{"formula": "MgCo2O4", "sg": "P4122", "case": "temperature: 300, mass of: Co, mass: 27.0", "xc": "Boltzmann equation in r2SCAN, with Co's mass set to 27", "mean fractional linewidth ⟨Γ/ω⟩ at room temperature from the phonon BTE (r2SCAN, one element assigned a different mass) [%]": 0.50, "off-diagonal share of the phonon thermal conductivity at room temperature from r2SCAN Boltzmann transport with one atomic species assigned a different mass [%]": 1.92, "Γ_4ph/Γ_total of heat-carrying phonons at room temperature (r2SCAN, BTE, mass of one element changed) [%]": 3.3, "phonon mean free path at 50% cumulative lattice thermal conductivity at room temperature (BTE, r2SCAN, one element's mass changed) [nm]": 112.1}